At the rev-vdW-DF2 level, Mo₂SeTe₃ (P2₁/m, monoclinic) shows a bulk modulus of 41 GPa. According to PET-OMat-S (machine-learned potential), Ca₈P₂SbAsI₄ (P1̄, triclinic) has a bulk modulus of 29 GPa. At the PBE level, NaLiTa₂O₆ (R3, rhombohedral) shows a bulk modulus of 110 GPa. According to PBE, NaLiMgC2O6 (R3) has a bulk modulus of 50 GPa. According to PBEsol, In₄PSb₃ (Pmm2, orthorhombic) has a bulk modulus of 47 GPa. At the PET-MAD-S 1.6 (machine-learned potential) level, HfTi₂N₃ (Immm, orthorhombic) shows a bulk modulus of 237 GPa. At the MACE-MPA-0+D3(BJ) (machine-learned potential) level, Hf₂Zr₂S₃Se₅ (P3m1, trigonal) shows a bulk modulus of 36 GPa. At the PET-OMAD-S (machine-learned potential) level, Sn₂SiGe₃N₈ (Pm, monoclinic) shows a bulk modulus of 158 GPa. According to PBE, ZrTiPt₂Si₂ (Pmn2₁, orthorhombic) has a bulk modulus of 186 GPa. At the EAM (force field) level, W₄Mo₃ (I4/mmm, tetragonal) shows a bulk modulus of 292 GPa. At the r²SCAN level, Hf5TiN6 (P-3m1) shows a bulk modulus of 278 GPa. According to MACE-MPA-0 (machine-learned potential), AlIn₂Ga₃Sb₆ (P31m, trigonal) has a bulk modulus of 47 GPa. According to PET-OMAD-S (machine-learned potential), Ti₂Mo₂CN (I4̄m2, tetragonal) has a bulk modulus of 186 GPa. At the PET-MAD-S 1.6 (machine-learned potential) level, MgSc₇ (P6̄m2, hexagonal) shows a bulk modulus of 46 GPa. At the PET-OMat-S (machine-learned potential) level, PdNi₇Ge₄Si₄ (Pm, monoclinic) shows a bulk modulus of 144 GPa. According to PET-OMat-S (machine-learned potential), Ni3In2Sb2 (C2/m) has a bulk modulus of 92 GPa.